Computed values

With AMSET without the carriers' screening of phonons (r2SCAN's bands fitted to HSE06's, with spin-orbit coupling), we obtain for SnGeTe2 [R3m] (temperature: 300, bands: hse06, carriers: electrons, doping: 19) a POP share of the total electron scattering rate at room temperature (pure crystal) of 83 %, a 1/τ_POP (electrons, pure crystal, 300 K) of 18.7 per ps, an electrical conductivity at an electron concentration of 10¹⁹ cm⁻³ and 300 K (AMSET) of 657 S/cm and a thermoelectric power from AMSET for 10¹⁹ electrons/cm³ at room temperature of -208 uV/K.

With AMSET without the carriers' screening of phonons (r2SCAN's bands fitted to HSE06's, with spin-orbit coupling), we obtain for In6S7 [P21/m] a POP share of the total electron scattering rate at room temperature (pure crystal) of 99 %, a best-to-worst-axis S²σ ratio at room temperature from AMSET, at the electron concentration that maximizes the best-axis S²σ of 2.0, an AMSET power factor at room temperature and optimal electron doping along the most favourable axis of 4.7 μW/(cm K²), an electrical conductivity at an electron concentration of 10¹⁹ cm⁻³ and 300 K (AMSET) of 47 S/cm and an AMSET carrier mobility at an n-type doping level of 10¹⁹ cm⁻³ and T = 300 K of 30 cm²/(V s).